compound; symmetry; system; method; remark; result
amorphous In-Ga-Zn oxide (In:Ga:Zn = 3:1:2); -; "In atom (neighbours O at 2.06, 2.16, 2.16, 2.18 and 2.28 Å; nearest metal Ga at 3.16 Å; 2.3 Å from the defect) at an O vacancy (charge +2; the missing O was bonded to 2 In, 1 Ga and 1 Zn; nearest metals In at 2.1 Å, In at 2.3 Å, Ga at 2.4 Å, Zn at 2.9 Å and Ga at 3.3 Å)"; r2SCAN ΔSCF; "not checked against measurements; a learned potential made the glass; includes a lasting rearrangement of the glass; without the cell's charged background, about 0.2 eV higher per unit of positive charge"; In 3d core-level binding energy shift relative to the In average in the defect-free film 0.32 eV
wurtzite GaN with Sr on 12.5% of the cation sites and Ge on 12.5% of the cation sites; -; stress-free, one quasi-random Ga36Sr6Ge6N48 cell; LDA; not checked against measurements; "a 3.244 Å; c-axis length 5.250 Å"
one Co atom on free-standing nanoporous graphene with a F-terminated one-ring pore (6 C atoms removed, 6 rim atoms each bonded to one F); -; -; HSE06+rVV10 on r2SCAN+rVV10 geometries; the same calculation in r2SCAN+rVV10 missed its lab check; "penetration transition-state energy vs. free atom 0.36 eV; energy change from an adatom on the pristine sheet to the transition state for crossing the sheet 0.63 eV"
the reaction SiBr2CH3* → CH3* + SiBr2* on Si-terminated C49-TiSi2(021) (axes a < c < b); -; -; harmonic transition-state theory on optB88-vdW//rev-vdW-DF2; "the same calculation in rev-vdW-DF2 missed its lab check on barriers; a lower path, on which other bonds change too, may exist"; "log10 of the forward rate coefficient in s⁻¹ at 200 °C -4.8; log10 of the forward rate coefficient in s⁻¹ at 300 °C -1.7; log10 of the forward rate coefficient in s⁻¹ at 400 °C 0.4; lg(k_rev/s⁻¹) at 300 °C, site-normalised, unit coverages -3.2"
4H-SiC; P6₃mc; calcium dopant on a silicon site (Ca_Si), 4H structure, k site of the Si sublattice, defect charge +1, 3 unpaired spins, 1E20 defects/cm3, scattering by free electrons and holes omitted, mean over crystal directions; r2SCAN + T-matrix and Boltzmann transport; "this method missed its lab check on dopants that give free carriers; leaves out scattering by the defect's spin or reorientation"; lattice thermal conductivity κL at 300 K in the mass-only approximation for defect scattering 371 W/m·K
ScAl intermetallic; Pm-3m; randomly located aluminum vacancy defects (V_Al), defect-to-lattice-site ratio 6.1:100, corresponding to 12% of the aluminum positions; r2SCAN on PBEsol geometries; -; "approximate Sc share of the projected DOS at the Fermi level 96 %; approximate Al share of the projected DOS at the Fermi level 4 %"
2H-MoSe₂:Br (P63/mmc, [Br] = 5.0×10²⁰ cm⁻³, 1.56% of Se sites); -; layered bulk, periodic dopants (q = 0), undoped r2SCAN+rVV10 cell, w/o SOC; r2SCAN on r2SCAN+rVV10 geometries; not checked against measurements; "valence-band shift ΔEv relative to the undoped crystal, aligned at the host cores -0.019 eV; band-unfolding weight of the VBM state 99 %; bromine character of the valence band edge 0.1 %; doping-induced conduction band edge shift (aligned at the host cores) -0.083 eV; conduction-band-edge spectral weight after doping 58 %; bromine character of the conduction band edge 2.9 %"
bare Mo(110); -; "bis(ethylcyclopentadienyl)ruthenium adsorbed on a full inhibitor layer of ethanol (bound by EtOH → C2H5O* + ½ H2; 5.9 per nm²), 1.54 nm² cell"; transition-state theory on optB88-vdW//r2SCAN+rVV10; "not checked against measurements; with estimated vibrations"; "Arrhenius desorption activation energy of the intact molecule at 250 °C 0.72 eV; log10 k_des (k_des in s⁻¹) for desorption of the intact molecule at 150 °C 9.6; log10 k_des (k_des in s⁻¹) for desorption of the intact molecule at 250 °C 11.3; log10 k_des (k_des in s⁻¹) for desorption of the intact molecule at 350 °C 12.4"
aqueous half-reaction [Pd(OH)2(H2O)4]²⁺ + 2 e⁻ ⇌ [Pd(OH)2(H2O)2] + 2 H2O; -; -; r2SCAN-D4/SMD//B3LYP-D4 with no outer waters and a literature proton hydration energy; "the same calculation in ωB97M-V/SMD missed its lab check; the method's mean absolute error on like measurements is 0.26 V"; standard reduction potential vs. SHE 1.33 V
gas-phase reaction ZrCp(NMe2)3 → Zr(NMe2)3 + Cp; -; -; a collision-limit estimate on ωB97M(2)//PBE0-D3(BJ); not checked against measurements; "log10(k∞,max/s⁻¹) at 200 °C -25.7; log10(k∞,max/s⁻¹) at 300 °C -17.7; log10(k∞,max/s⁻¹) at 400 °C -12.1"
vacancy-compensated Mg-doped Pca2₁ HfO₂, Mg on 3.12% of cation sites and vacancies on 1.56% of O sites; -; (111) film, -1% biaxial strain, Hf₃₁MgO₆₃ SQS cell, single domain, axis 1 = long axis, axis 3 ∥ P (fluorite reference); LDA; not checked against measurements; "C11 432 GPa; C22 412 GPa; C33 401 GPa; C23 143 GPa; C13 142 GPa; C12 178 GPa"
a (110) superlattice of perovskite SrTiO3 and CaTiO3; -; 1 and 1 cation planes in turn, stress-free, space group P42mc, pseudocubic axes a ≤ b, single domain at 0 K and fixed strain; r2SCAN+rVV10 with PBEsol's Born charges and ε∞; "this method missed its lab check; the cell is polar, so this may be a frozen ferroelectric's response; omits the quantum motion that keeps real SrTiO3 non-polar"; "εr (E ⊥ layers, between ±1 MV/cm) 135; induced polarization perpendicular to the layers at E = 1 MV/cm 11.82 μC/cm²; stored energy density at an out-of-plane field of 1 MV/cm 5.53 J/cm³"